DFT results

Q: What does DFT (r2SCAN) give for LaTa2Ir2 [I4/mmm, #139]?
A: The volume is 21.3 Å^3/atom.

Q: What does PET-OMAD-S+D3(BJ) (machine-learned potential) give for BeCd2ZnS4 [R3m, #160] (+2.4% uniaxial strain along [11-20])?
A: The energy relative to the unstrained structure is 2.112 meV per atom and the axial stress under uniaxial loading (tensile positive) is 1.421 GPa.

Q: What does DFT-PBEsol give for Ti3Cu3SiGe2 [P-62m, #189] (on the lattice of Sc3Cu3SiGe2) (remark: doubtful)?
A: The phonon-limited basal-plane resistivity at 300 K is 450.5 μΩ·cm, the c-axis ρ_e-ph at 300 K is 96.76 μΩ·cm, the electron-phonon coupling parameter is 0.726 and the electron MFP at 300 K is 1.160 nm.

Task: estimate the hybrid DFT (HSE06) result for monoclinic MgWO4 (-2% biaxial strain in the (001) plane).
Answer: lowest optical phonon frequency at Γ (imaginary shown as negative) 100.8 cm^-1

Task: estimate the DFT-PBEsol result for SrCaAu2P2 [P-3m1].
Answer: E_f -0.94 eV per atom

Task: estimate the SevenNet-l3i5 (machine-learned potential) result for NbMoGe2Si2 [Amm2, #38].
Answer: E_f -0.28 eV per atom

Q: What does PET-OMat-S (machine-learned potential) give for Sc3FeO [Pm-3m, #221] (-1% biaxial strain in the (111) plane)?
A: The energy relative to the unstrained structure is 2.338 meV per atom and the mean biaxial stress (tension positive) is -2.176 GPa.

Experimentally, GaTe (monoclinic, C2/m) has a density of 5.44 g/cm³.
Q: What does DFT (r2SCAN) give for rock-salt GaTe?
A: The D_calc is 6.519 g/cm^3, the average nearest-neighbor distance is 2.929 Å, the unit-cell parameter a is 5.858 Å and the average distance from the Ga site to its 6 nearest neighbors is 2.929 Å.

Task: estimate the DFT-PBEsol result for SnSi7 [P-4m2, #115].
Answer: volume 21.6 Å^3/atom

Task: estimate the DFT (r2SCAN) result for SrYB2O6 [R-3, #148].
Answer: lowest optical phonon frequency at Γ (imaginary shown as negative) 104.3 cm^-1

Task: estimate the hybrid DFT (HSE06) result for TiPdSi [P-6m2, #187] (on the lattice of ScPdSi).
Answer: theoretical band-gap energy 0.00 eV

Task: estimate the SCAN+rVV10 result for Hf2NbCN [R3m, #160] (remark: doubtful: it includes the strain energy of another functional's geometry).
Answer: E_f -1.18 eV per atom

Task: estimate the RPA@r²SCAN result for W3Cr [Cmmm, #65].
Answer: E_f 0.06 eV per atom

Q: What does hybrid DFT (HSE06) give for GeSi9 [Imm2, #44] (remark: doubtful: it includes the strain energy of another functional's geometry)?
A: The E_f is 0.00 eV per atom.

Task: estimate the DFT (r2SCAN) result for Li2SnO3 [Cmmm, #65] (+2.4% uniaxial strain along [100]).
Answer: energy relative to the unstrained structure 4.407 meV per atom and axial stress under uniaxial loading (tensile positive) 5.498 GPa

Q: What does BEEF-vdW give for SrN3Br [P21/m]?
A: The effective mass of electrons is 1.34 m0.

Task: estimate the DFT (LDA) result for GaPSe4 [P-42c].
Answer: effective mass of electrons 0.90 m0

Task: estimate the DFT-PBEsol result for InGa5P5Sb [P3m1, #156] (on the lattice of InGa5As5Sb) (remark: without LO-TO splitting).
Answer: top zone-centre optical mode 330 cm^-1

Q: What does PET-MAD-S 1.6 (machine-learned potential) give for CaCo2Si2 [I4/mmm, #139] (+1.2% biaxial strain in the (001) plane) (remark: without LO-TO splitting)?
A: The top zone-centre optical mode is 379 cm^-1.

Q: What does hybrid DFT (HSE06) give for PdNi [R-3m, #166]?
A: The DOS near E_F (about ±0.4 eV) is 0.351 states/eV per atom, the near-E_F spin polarization is -34.61 % and the maximum local spin moment is 1.177 μ_B.

Q: What does PBEsol+DMFT give for NbSi4C5 [P3m1, #156]?
A: The maximum long-time d-shell magnetic moment in the paramagnetic phase is 0.139 μ_B, the max. d-shell μ_inst is 1.632 μ_B and the m*/m_band is 1.076.

Q: What does DFT-PBEsol give for KNaCdSnS4 [I-4, #82]?
A: The elastic tensor component C33 is 20.85 GPa, the elastic tensor component C44 is 12.17 GPa, the highest zone-center phonon frequency of the computed cell is 349.4 cm^-1, the isotropic Poisson ratio (VRH) is 0.333, the longitudinal sound velocity v_l (polycrystalline) is 3.450 km s⁻¹ and the polycrystalline transverse sound velocity is 1.728 km s⁻¹.

Q: What does hybrid DFT (HSE06) give for Mg4Al [Immm, #71]?
A: The lowest optical phonon frequency at Γ (imaginary shown as negative) is 94.13 cm^-1.

Q: What does DFT-PBEsol give for LiCa2NS [P4/mmm, #123]?
A: The K_0 is 68 GPa.